According to GW (G0W0 from HSE06), SnAs4Te7 (P-3m1) has a computed band gap of 0.41 eV.